First-principles data

Calculations on interstitial Fe in 4H-SiC in P63mc (4H polytype, neutral, 2 unpaired electrons) with DFT-PBEsol (remark: from a small supercell, whose images affect the defect strongly; rough, as its distortion may be an artifact of one k-point) yield a d(Fe–C) for the 4th nearest C atom of 2.05 Å, a Fe–C stretching force constant for the 4th nearest C atom of 9.6 eV/Å², a d$_{NN}$(Fe–Si) of 2.21 Å, a Fe–Si stretching force constant for the nearest Si atom of 8.4 eV/Å², a Fe–Si distance to the 2nd nearest Si atom of 2.23 Å and a Fe–Si stretching force constant for the 2nd nearest Si atom of 7.4 eV/Å².